Crystal; Symmetry; Functional; Mean hole mass [mₑ]; Hole mass in the lightest direction [mₑ]; Hole mass in the heaviest direction [mₑ]; Density-of-states mass of the holes [mₑ]; Holes' distance to the next band at their edge [eV]; Holes' least distance to the next band, among the states near their edge [eV]; expt.
SiC; Pnma; a calculation of effective masses (r²SCAN on HSE06's structure, without spin-orbit coupling); 0.85; 0.39; 2.86; 1.42; 0.12; 0.04; SiC (4H, P63mc): hole mass = 1 m_e (density-of-states)